According to HSE06 hybrid DFT, AuMgSe2O6 (P-1, triclinic) has a DOS near EF (about ±0.4 eV) of 0.166 states/eV per atom.